Simulation summary

When an Al<sub>2</sub>Co(10-10) slab (P-3m1) (film 7.1 angstroms in thickness) is calculated with PBE, the DOS within ~0.2 eV of E<sub>F</sub> is 0.763 states/eV per atom, the spin polarization ratio near the Fermi energy is -41.24 % and the maximum local spin moment is 1.549 μ_B.

When HfSeTe (P-3m1) is calculated with PBE, the DOS within ~0.2 eV of E<sub>F</sub> is 0.211 states/eV per atom.

When a Zr<sub>2</sub>CAl MAX phase(10-10) slab (P6<sub>3</sub>/mmc) (film 8.5 angstroms in thickness) is calculated with PBEsol, the DOS within ~0.2 eV of E<sub>F</sub> is 0.616 states/eV per atom.

We ran PBE on the (010) surface of C54 TiSi2 (Fddd) (6.2 Å film) and found that its DOS within ~0.2 eV of E<sub>F</sub> is 0.607 states/eV per atom.